We ran GGA-PBEsol on SnGe2N4 [R3m] (remark: doubtful) and found that its hole effective mass mh* harmonically averaged over directions is 1.152 mₑ.
When HfZr2TiO8 [No. 6] (under uniaxial strain of +3.6% in the [100] direction, other dimensions fixed) is calculated with GGA-PBEsol, the hole effective mass mh* harmonically averaged over directions is 2.879 mₑ, the strain energy per atom is 12.70 meV/atom and the uniaxial stress (tension positive) is 5.957 GPa.
We ran GGA-PBE on SrHfO3 [Imma] (-1.5% biaxial strain in the (001) plane) (remark: doubtful) and found that its hole effective mass mh* harmonically averaged over directions is 2.281 mₑ.
We ran GLLB-SC on Mg2CdHgTe4 [No. 8] ((010) plane strained biaxially by +1%) and found that its hole effective mass mh* harmonically averaged over directions is 0.303 mₑ.
We ran GGA-PBEsol on InGa3Al2P6 [Pm] (+1.5% uniaxial strain along [010]) and found that its hole effective mass mh* harmonically averaged over directions is 0.238 mₑ.
We ran PW91 on Ga3AlP3As [R3m] (-4.5% biaxial strain in the (11-20) plane) and found that its hole effective mass mh* harmonically averaged over directions is 0.268 mₑ.
We ran r2SCAN+rVV10 on SnCdO2 [P4mm] and found that its hole effective mass mh* harmonically averaged over directions is 0.666 mₑ.
We ran GGA-PBEsol on Sr2HfPbO6 [No. 123] (remark: doubtful) and found that its hole effective mass mh* harmonically averaged over directions is 1.361 mₑ.
When Ti3ZrO8 [Pmm2] is calculated with GGA-PBE, the hole effective mass mh* harmonically averaged over directions is 1.439 mₑ.
We ran LDA on spinel ZnIn2O4 [No. 227] (+1% uniaxial deformation along [111]) (remark: doubtful) and found that its hole effective mass mh* harmonically averaged over directions is 1.603 mₑ.
We ran r²SCAN on CsRbO [No. 216] ((001) plane strained biaxially by -1.5%) (remark: doubtful) and found that its hole effective mass mh* harmonically averaged over directions is 2.530 mₑ.
When MgZnO2 [No. 31] (+2% uniaxial deformation along [010]) is calculated with GGA-PBE (remark: doubtful), the hole effective mass mh* harmonically averaged over directions is 1.002 mₑ.